compound & space group & system & functional & remark & result \\
\hline
antiparallel bilayer of WGe2N4 in AbBcBbA CbBaBbC stacking & - & site order: bottom to top, uppercase = anion & HSE06-D3(BJ) on r2SCAN+rVV10 geometries & not checked against measurements; sensitive to the layer spacing, which this method didn't relax & energy relative to AbBcBbA BaAcAaB stacking 63.79 meV per unit cell \\
(101)-oriented SiO₂ in the alpha-cristobalite phase with 4.9 surface F atoms per nm² & - & etch step (*O)3SiF + CF3(g) → (*O)2SiF(CF3) + *O• (CF3• breaking the Si-O back bond, from the Si side), simulation box with 1.63 nm² in-plane area & r2SCAN+rVV10 & not checked against measurements & adsorption energy before reaction (negative if bound) -0.20 eV; reaction energy (from the separated reactants to the product) 2.21 eV \\
free-standing GeO₂ in the rutile structure (P42/mnm, (001) slab, thickness = 10 cation layers) & - & 2×2 slab, coverage of 8 H₂O per 78 Å² on each face & one-shot HSE06 on r2SCAN+rVV10 orbitals and geometries & not checked against measurements; sensitive to the arrangement of H & change in ionisation energy from the bare film (from the bulk band edge, mean of both faces) -0.84 eV \\
cluster of 4 rhodium atoms on hydroxylated monoclinic HfO₂(1̄11) with 2.3 terminal OH per nm² and 2.3 bridging OH per nm² & - & best structure from the search, no reaction with the substrate & rev-vdW-DF2 & the same calculation in r2SCAN+rVV10 missed its lab check; may include a change of the surface itself; rests on an intact structure that is metastable against reacting with the surface & binding energy per atom against isolated adatoms (positive if bound) 0.78 eV; energy to detach one atom as an isolated adatom 2.03 eV \\
C-doped antipolar Pbca HfO₂ (1.56% of anion sites) with charge-compensating vacancies on 1.56% of the O sites & - & Hf₃₂CO₆₂ supercell, zero stress & GGA-PBEsol & not checked against measurements & shortest edge of the pseudocubic cell 4.996 Å; middle edge of the pseudocubic cell 5.068 Å; longest edge of the pseudocubic cell 5.220 Å \\
CH3CH2I adsorbed on Rh(111) precovered with 2.5 Me-amd per nm² & - & 1.57 nm² cell, Me-amd: N,N'-dimethylacetamidinate & RPBE//rev-vdW-DF2 & the same calculation in rev-vdW-DF2 missed its lab check on clean surfaces; the clean surface's cell may differ in width & change in adsorption energy from the clean surface (positive if weaker) 0.79 eV \\
clean rutile TiO₂(110) slab & - & ordered monolayer of the phosphonic acid C12H11O3P (R-PO(OH)2 → RPO3H* + H*, R = biphenyl-4-yl, H* on a surface anion), 2.61 molecules/nm², 1 per cell & rev-vdW-DF2 & this kind of calculation missed its lab check; sensitive to the slab's thickness; such tilts were far too large & tilt of the tails from the surface normal 55 degrees \\
gaseous GaMeBr2 & - & name: dibromo(methyl)gallium & binary-encounter-Bethe (BEB) theory on Hartree-Fock orbitals with an ωB97M-V threshold & this method missed its lab check & peak total electron-impact ionization cross section 13.4 Å² \\
pristine molybdenum (110) substrate & - & surface Mo atom (bonded to H and 10 Mo, and to B of the adsorbate; level with the adsorbate-free surface's top heavy atom; one of 3 alike) beside intact adsorbed BH3, adsorbed at a surface density of 0.89 × 10¹⁴ per cm² & PBEsol ΔSCF on r2SCAN+rVV10 geometries & its lab check passed, but had no case like this & core-level Mo 3d5/2 binding energy (from the Fermi level, calibrated to one measured line) 227.73 eV; core-level Mo 3d5/2 binding-energy shift (relative to the substrate's own line) -0.16 eV \\
adsorbed Zn2 cluster on otherwise adsorbate-free wurtzite ZnO(101̄0) & - & without surface reaction & HSE06+D3(BJ)//r2SCAN+rVV10 & the same calculation in r2SCAN+rVV10 missed its lab check & energy of the heaped or upright form less the flat-lying form 0.38 eV \\
amorphous In-Zn-O with In:Zn = 5:1 & - & O atom (bonded to 2 In and 2 Zn; 2.55 Å from the defect) at interstitial H (charge +1; as a hydroxyl; nearest metals Zn at 2.5 Å, In at 2.6 Å, In at 2.6 Å, In at 3.0 Å and Zn at 3.2 Å) & r²SCAN & not checked against measurements; a learned potential made the glass; without the cell's charged background, about 0.2 eV higher per unit of positive charge; with the core hole its sign may differ & initial-state O 1s binding-energy shift (relative to its element's mean in the defect-free film) 0.14 eV; initial-state O 1s binding-energy shift (relative to the same atom without the defect) 0.05 eV \\
theta-alumina & - & (Hf_Al + Hᵢ) complex, charge +1, spin 1/2, on the Al site with 6 O at a mean 1.93 Å, about Cs symmetry, nucleus: O with 4 Al at 1.79 to 2.00 Å, 2.48 Å from the atom with the most spin, mean of 2 alike & PBEsol on HSE06 geometries & this charge is never the stable one & isotropic ¹⁷O hyperfine coupling a -12.7 MHz; axial ¹⁷O hyperfine coupling b (A∥ = a + 2b) -1.44 MHz; quadrupole coupling eQVzz/h of ¹⁷O -0.85 MHz; net spin on the atom (in its Voronoi cell) 0.010 electrons \\
HNMe2 adsorbed on bare β-Si3N4(10-10) & - & coverage 0.76 per nm², intact & RPBE-D3//r2SCAN+rVV10 & not checked against measurements; a bond of the surface opens & adsorption energy (negative if bound) -2.54 eV \\
4H-silicon carbide & - & (As_Si + Mg_Si) complex, 4H host, +1 charge state, spin-1 center at hexagonal and quasi-cubic Si sites, symmetry close to Cs & r2SCAN on HSE06 geometries & - & net spin on all the As atoms 0.00 electrons; net spin on all the C atoms 1.86 electrons; net spin on all the Mg atoms 0.10 electrons; net spin on all the Si atoms 0.04 electrons \\
gallium arsenide (GaAs) & F4̄3m, #216 & Se_As substitutional defect at a 90° Shockley partial with As core, Burgers vector 1/6⟨112⟩, line along ⟨110⟩, glide plane (111), core structure: glide set, with the double-period reconstruction, one defect per 16.0 Å of line & HSE06 on r2SCAN geometries & the same calculation in r2SCAN missed its lab check in Si; includes the potential of a charged line, which depends on the cell & binding energy to the dislocation (positive if they attract, Fermi level at mid-gap, charge -1 at the core and +1 in the bulk) 0.45 eV; binding energy to the dislocation (positive if they attract, charge +1) -0.10 eV \\
amorphous In-Ga-O with In:Ga = 1:5 & - & In atom (with a share of the trapped electrons; neighbours O at 2.24, 2.25, 2.27 and 2.28 Å; nearest metal In at 2.95 Å; 5.06 Å from the defect) at interstitial H (charge -1; as a hydroxyl; nearest metals Ga at 2.4 Å, Ga at 2.7 Å, In at 2.7 Å, Ga at 2.8 Å and In at 3.2 Å) & r²SCAN & not checked against measurements; a learned potential made the glass; it may ionize in a larger cell; metals trap two of the electrons, and in HSE06 such forms are almost never as stable as charge +1; without the cell's charged background, about 0.2 eV higher per unit of positive charge; with the core hole its sign may differ & initial-state In 1s binding-energy shift (relative to its element's mean in the defect-free film) -0.16 eV; initial-state In 1s binding-energy shift (relative to the same atom without the defect) -0.50 eV \\